Simulation summary

compound, case, functional, remark, result
(111)-oriented germanium in which every top surface atom carries one H atom, "etch step (*Ge)SiCl3 + HCl(g) → *GeH + SiCl4(g) (HCl breaking the last Si-Ge back bond), 1.25 nm² surface cell", r²SCAN+rVV10, "its k-points omit Γ, so the gap may be too wide", "highest occupied level of the slab (before the step, relative to vacuum) -4.97 eV; lowest unoccupied level of the slab (before the step, relative to vacuum) -3.48 eV; highest occupied level of the slab (after the step, with any gaseous product gone, relative to vacuum) -4.69 eV"
bond-breaking step CH₃CH(CH₃)OH* → CH₃CH(CH₃)O* + hydrogen adatom on molybdenum (110) with a preadsorbed C₆H₆ density of 1.7 nm⁻², surface cell area 1.75 nm², harmonic transition-state theory on RPBE//rev-vdW-DF2, "may be too fast, as any rise to the separated fragments isn't counted; the reactant is unbound in this method, so this means little", log10 of the forward rate constant in s⁻¹ (200 °C) 11.2; log10 of the forward rate constant in s⁻¹ (300 °C) 11.5; log10 of the forward rate constant in s⁻¹ (400 °C) 11.8
interstitial Ir in amorphous Zn₂SiO₄, "q = 0, ensemble mean over amorphous models, lowest-energy site in each", DD-PBE0 on r²SCAN geometries, not checked against measurements; a learned potential made the glass; charge or spin leaves the guest in some cells; an electronic state is unsure, solution energy (against a free Ir atom) -2.90 eV
gallium mononitride, "fluorine atom occupying a nitrogen lattice site neighboring a phosphorus atom occupying a nitrogen lattice site (FN–PN), charge +1, spin 1/2, about C1 symmetry, nucleus: Ga with 3 N at 1.91 to 1.94 Å, 2.96 Å from the atom with the most spin", r²SCAN on HSE06 geometries, this charge is never the stable one; the isotropic part lacks core polarization; in a test radical the isotropic part was over 25% off the all-electron value, isotropic ⁶⁹Ga hyperfine coupling a 378 MHz; axial ⁶⁹Ga hyperfine coupling b (A∥ = a + 2b) 39.6 MHz